Computed values

* orthorhombic Ta2Ti2Si3Ge in Pmm2, superlattice with 2/2 periodicity: MS2 D(E) averaged from about 0.4 eV below to about 0.4 eV above EF 0.463 states/eV per atom